TiVCu4Al2 in P4/mmm; r²SCAN; quadrupole coupling size (V): 1.44 MHz; highest NQR line (V): 0.275 MHz; field gradient Vzz (Cu): 1.24 ×10²¹ V/m²; field gradient's asymmetry (Cu): 0.45; quadrupole coupling size (Cu): 6.61 MHz; highest NQR line (Cu): 3.41 MHz
SnMgLa2O6 in R-3; r²SCAN; quadrupole coupling size (O): 2.40 MHz; highest NQR line (O): 0.681 MHz
lithium tetrabromogallate in P2_1/c; r2SCAN+rVV10; quadrupole coupling size (Ga): 9.95 MHz; highest NQR line (Ga): 5.70 MHz
W2InLaBa3O12 in R3m; r²SCAN; quadrupole coupling size (In): 18.3 MHz; highest NQR line (In): 3.05 MHz
Au4InGa2 in R-3m; r²SCAN; quadrupole coupling size (Ga): 6.66 MHz; highest NQR line (Ga): 3.33 MHz
ZnAuBa2N in P2_1/m; r2SCAN+rVV10; quadrupole coupling size (N): 0.928 MHz; highest NQR line (N): 0.766 MHz
ZnTi2O in Cmcm; r²SCAN; quadrupole coupling size (O): 0.931 MHz; highest NQR line (O): 0.265 MHz
CaBaPCl in R3m; r2SCAN+rVV10; quadrupole coupling size (Cl): 3.72 MHz; highest NQR line (Cl): 1.86 MHz
Zr2Li3NaS6 in C2/m; r²SCAN; quadrupole coupling size (Zr): 12.5 MHz; highest NQR line (Zr): 3.70 MHz
VKOF3 in Pnma; r2SCAN+U; quadrupole coupling size (O): 1.39 MHz; highest NQR line (O): 0.388 MHz
MnKRb2Cl6 in P2_1/c; r2SCAN+U+rVV10; quadrupole coupling size (K): 3.19 MHz; highest NQR line (K): 1.63 MHz; field gradient Vzz (Mn): -5.65 ×10²¹ V/m²; field gradient's asymmetry (Mn): 0.21; quadrupole coupling size (Mn): 45.1 MHz; highest NQR line (Mn): 13.4 MHz
Sc2Gd2Ge2O in I4/mmm; r²SCAN; quadrupole coupling size (Sc): 19.8 MHz; highest NQR line (Sc): 4.24 MHz; field gradient Vzz (Ge): -0.51 ×10²¹ V/m²; field gradient's asymmetry (Ge): 0.00; quadrupole coupling size (Ge): 2.41 MHz; highest NQR line (Ge): 0.402 MHz
Lu5Ge3O in P6_3/mcm; r²SCAN; quadrupole coupling size (O): 0.566 MHz; highest NQR line (O): 0.170 MHz
MgNaCsTe2 in C2/m; r2SCAN+rVV10; quadrupole coupling size (Na): 0.552 MHz; highest NQR line (Na): 0.284 MHz; field gradient Vzz (Mg): 0.42 ×10²¹ V/m²; field gradient's asymmetry (Mg): 0.16; quadrupole coupling size (Mg): 2.01 MHz; highest NQR line (Mg): 0.600 MHz
ScRb4SbCl12 in P4/mmm; r2SCAN+rVV10; quadrupole coupling size (Sc): 2.20 MHz; highest NQR line (Sc): 0.472 MHz; field gradient Vzz (Sb): -1.09 ×10²¹ V/m²; field gradient's asymmetry (Sb): 0.00; quadrupole coupling size (Sb): 14.3 MHz; highest NQR line (Sb): 4.29 MHz
LaNbIr2Al in I-4m2; r²SCAN; quadrupole coupling size (Nb): 35.5 MHz; highest NQR line (Nb): 5.92 MHz; field gradient Vzz (Al): 0.43 ×10²¹ V/m²; field gradient's asymmetry (Al): 0.00; quadrupole coupling size (Al): 1.52 MHz; highest NQR line (Al): 0.456 MHz